Relaxed structures from a DFT study of atomic H adsorbed on Si-terminated TaSi2(10-12) precovered with 11.8 Si per nm²

They can include metastable forms and reference structures, such as a clean host or a free molecule. Learned potentials proposed many of the starting structures, and made any amorphous part.

A slab (HSi78Ta27), relaxed in rev-vdW-DF2 with the first 45 atoms held:
106
Lattice="14.3049 0 0 -4.6427 10.6756 0 0 0 25" pbc="T T F"
Si 10.787 1.638 6
Si 6.519 2.264 6.038
Si -0.298 5.197 6
Si 9.74 5.822 6.038
Si 2.923 8.755 6
Si -1.344 9.381 6.038
Si 13.721 0.529 6.488
Si 2.636 4.087 6.488
Si 5.857 7.646 6.488
Ta 8.317 0.564 6.88
Si 4.068 1.101 6.86
Ta 11.538 4.123 6.88
Si 7.289 4.66 6.86
Ta 0.454 7.681 6.88
Si 10.509 8.218 6.86
Ta 0.257 3.004 7.31
Ta 3.478 6.563 7.31
Ta 6.698 10.121 7.31
Ta 1.67 0.107 7.74
Ta 4.891 3.665 7.74
Ta 8.112 7.224 7.74
Si 9.069 3.049 7.759
Si -2.015 6.607 7.759
Si 1.205 10.166 7.759
Si 12.182 1.921 8.132
Si 1.098 5.48 8.132
Si 4.319 9.038 8.132
Si 6.761 2.045 8.581
Si 2.493 2.671 8.62
Si 9.981 5.604 8.581
Si 5.714 6.229 8.62
Si -1.103 9.162 8.581
Si 8.935 9.788 8.62
Si 9.695 0.936 9.069
Si -1.389 4.494 9.069
Si 1.831 8.053 9.069
Si 0.042 1.508 9.442
Si 3.263 5.067 9.442
Si 6.483 8.625 9.442
Ta 4.291 0.971 9.461
Ta 7.512 4.53 9.461
Ta 10.733 8.088 9.461
Ta 10.536 3.411 9.891
Ta -0.548 6.97 9.891
Ta 2.672 10.528 9.891
Si 5.047 3.47 10.302
Si 8.243 7.006 10.287
Ta 4.082 7.636 10.334
Si -2.83 10.559 10.287
Ta 11.936 0.521 10.357
Ta 0.861 4.082 10.353
Si 8.181 2.296 10.719
Si 11.39 5.869 10.668
Si 0.301 9.41 10.695
Si 5.971 6.02 11.137
Si 9.189 9.603 11.141
Si 2.751 2.48 11.158
Si 12.787 3.104 11.197
Si 4.903 10.145 11.182
Si 1.69 6.64 11.286
Si 5.679 1.358 11.627
Si 8.89 4.885 11.638
Si -2.156 8.422 11.662
Ta 3.554 4.946 12.024
Ta 0.315 1.404 12.05
Si 10.37 1.938 12.145
Si -0.737 5.497 12.125
Ta 6.77 8.496 12.1
Si 2.47 9.002 12.097
Ta 9.721 7.372 12.334
Ta 3.224 0.232 12.373
Ta 6.514 3.806 12.407
Ta 11.101 4.501 12.843
Ta 7.84 0.883 12.941
Si 4.267 7.364 12.95
Si 12.121 0.296 13.022
Si 1.212 3.901 12.979
Ta 0.055 8.037 12.953
Si 4.206 2.645 13.249
Si -3.687 9.725 13.248
Si 7.402 6.181 13.297
Si 0.89 10.43 13.511
Si 12.863 2.655 13.652
Si 8.942 3.261 13.674
Si -2.436 6.873 13.709
Si 5.275 10.176 13.659
Si 1.859 1.681 14.187
Si 5.155 5.195 14.232
Si 2.383 8.016 14.439
Si 8.495 8.686 14.355
Si 0.204 5.793 14.47
Si 2.569 5.625 14.609
Si 9.353 6.326 14.73
Si 6.015 7.673 14.722
Si 13.893 0.498 14.78
Si -1.291 9.8 14.761
Si 6.925 3.043 14.872
Si -1.737 4.415 15.156
Si 6.77 0.783 15.418
Si 3.575 2.688 15.545
Si 3.774 9.762 15.51
Si 10.163 4.259 15.588
Si -1.222 7.578 15.58
Si 4.534 0.61 16.188
Si 4.002 4.883 16.376
H 4.512 0.271 17.651

A slab (HSi78Ta27), relaxed in rev-vdW-DF2 with the first 45 atoms held:
106
Lattice="14.3049 0 0 -4.6427 10.6756 0 0 0 25" pbc="T T F"
Si 10.787 1.638 6
Si 6.519 2.264 6.038
Si -0.298 5.197 6
Si 9.74 5.822 6.038
Si 2.923 8.755 6
Si -1.344 9.381 6.038
Si 13.721 0.529 6.488
Si 2.636 4.087 6.488
Si 5.857 7.646 6.488
Ta 8.317 0.564 6.88
Si 4.068 1.101 6.86
Ta 11.538 4.123 6.88
Si 7.289 4.66 6.86
Ta 0.454 7.681 6.88
Si 10.509 8.218 6.86
Ta 0.257 3.004 7.31
Ta 3.478 6.563 7.31
Ta 6.698 10.121 7.31
Ta 1.67 0.107 7.74
Ta 4.891 3.665 7.74
Ta 8.112 7.224 7.74
Si 9.069 3.049 7.759
Si -2.015 6.607 7.759
Si 1.205 10.166 7.759
Si 12.182 1.921 8.132
Si 1.098 5.48 8.132
Si 4.319 9.038 8.132
Si 6.761 2.045 8.581
Si 2.493 2.671 8.62
Si 9.981 5.604 8.581
Si 5.714 6.229 8.62
Si -1.103 9.162 8.581
Si 8.935 9.788 8.62
Si 9.695 0.936 9.069
Si -1.389 4.494 9.069
Si 1.831 8.053 9.069
Si 0.042 1.508 9.442
Si 3.263 5.067 9.442
Si 6.483 8.625 9.442
Ta 4.291 0.971 9.461
Ta 7.512 4.53 9.461
Ta 10.733 8.088 9.461
Ta 10.536 3.411 9.891
Ta -0.548 6.97 9.891
Ta 2.672 10.528 9.891
Si 5.049 3.462 10.305
Si 8.242 7.006 10.282
Ta 4.08 7.639 10.338
Si -2.829 10.556 10.284
Ta 11.938 0.519 10.357
Ta 0.862 4.082 10.359
Si 8.186 2.293 10.715
Si 11.391 5.865 10.667
Si 0.301 9.412 10.7
Si 5.971 6.023 11.133
Si 9.189 9.602 11.136
Si 2.752 2.478 11.155
Si 12.788 3.104 11.191
Si 4.903 10.145 11.177
Si 1.689 6.649 11.292
Si 5.673 1.35 11.642
Si 8.899 4.882 11.63
Si -2.15 8.415 11.658
Ta 3.546 4.949 12.042
Ta 0.313 1.396 12.052
Si 10.372 1.938 12.148
Si -0.742 5.495 12.121
Ta 6.77 8.495 12.103
Si 2.447 9.022 12.097
Ta 9.722 7.373 12.32
Ta 3.224 0.222 12.363
Ta 6.522 3.804 12.405
Ta 11.104 4.499 12.844
Ta 7.844 0.893 12.936
Si 4.268 7.394 12.946
Si 12.136 0.292 13.018
Si 1.188 3.869 12.989
Ta 0.055 8.042 12.953
Si -3.677 9.72 13.237
Si 4.206 2.647 13.252
Si 7.436 6.185 13.28
Si 12.866 2.649 13.642
Si 5.288 10.214 13.646
Si 0.869 10.451 13.605
Si 8.939 3.264 13.671
Si -2.45 6.876 13.698
Si 1.893 1.656 14.186
Si 5.22 5.281 14.16
Si 8.509 8.693 14.342
Si 2.458 5.712 14.488
Si 0.115 5.773 14.466
Si 2.403 8.089 14.452
Si 9.361 6.349 14.733
Si 6.037 7.673 14.722
Si 13.908 0.484 14.786
Si 6.897 2.977 14.831
Si -1.247 9.811 14.778
Si -1.758 4.358 15.185
Si 6.765 0.752 15.437
Si 3.819 9.806 15.5
Si 3.706 2.4 15.563
Si 10.133 4.268 15.58
Si -1.252 7.591 15.568
Si 3.888 4.673 16.015
Si 4.634 0.385 16.481
H 4.169 5.265 17.36
